Computed values

Compound  Space group  System  Functional  Principal ¹⁷O hyperfine value (smallest in size) [MHz]  Principal ¹⁷O hyperfine value (middle in size) [MHz]  Principal ¹⁷O hyperfine value (largest in size) [MHz]  Core-polarization part of the isotropic ¹⁷O hyperfine coupling [MHz]
monoclinic HfO2  P21/c  Sr on Hf's site next to interstitial Cu, charge 0, spin 1/2, about C1 symmetry, nucleus: O with 1 Cu at 1.91 Å, 2 Hf at 2.04 to 2.14 Å and 1 Sr at 2.36 Å, 1.91 Å from the atom with the most spin  HSE06  -24.0  -24.2  -71.8  12.5